Simulation summary

Within PBE0-D3(BJ), the gas-phase reaction Ir(CO)3(NO) → Ir(CO)3 + NO (remark: not checked against measurements) is found to have an enthalpy of bond dissociation at 298 K of 184.6 kJ mol⁻¹ and an entropy of reaction, ΔS_rxn (T = 298 K, P = 1 bar) of 178 J/(mol K).
Within CCSD(T)//PBE0-D3(BJ), the gas-phase reaction Si(CF3)(OMe)3 → Si(CF3)(OMe)2 + OMe (remark: not checked against measurements) is found to have an enthalpy of bond dissociation at 298 K of 523.0 kJ mol⁻¹.